First-principles data

Ti(NH$_2$)I$_3$(ads) → Ti(NH$_2$)I$_2$(ads) + I(ads) on TiN(100) with mixed N/Ti termination
functional: harmonic transition-state theory on rev-vdW-DF2
remark: this method missed its lab check on barriers; no saddle was found on the path
lg(k$_{fwd}$/s⁻¹) at 200 °C: 6.5
lg(k$_{fwd}$/s⁻¹) at 300 °C: 7.9
lg(k$_{fwd}$/s⁻¹) at 400 °C: 8.8
log10 of the reverse rate coefficient in s⁻¹ per surface site at 300 °C, for unit coverages of the reacting species: 12.8

amorphous InGaZnO4 of low density (5.53 g/cm³), O atom (neighbours Ga at 1.85 Å (which has 4 O), Zn at 1.92 Å (4 O), In at 2.14 Å (5 O), Zn at 2.42 Å (3 O); 2.54 Å from the defect) at an O vacancy (charge 0; the missing O was bonded to 1 Ga and 2 Zn; nearest metals Zn at 1.7 Å, Ga at 1.9 Å, Zn at 2.5 Å, Zn at 3.3 Å and Ga at 3.8 Å), 1 eV broadening, energy scale calibrated to ZnO's measured peak
functional: LAK with a full core hole on r2SCAN geometries
remark: not checked against measurements; a learned potential made the glass; it may ionize in a larger cell
cross section at the 1st of 3 maxima in the O K-edge NEXAFS spectrum: 1.11 Mb
O K-edge absorption cross section at the 2nd of 3 peaks: 0.62 Mb
peak absorption cross section σ$_{peak}$ at the oxygen K edge (3rd peak out of 3): 0.42 Mb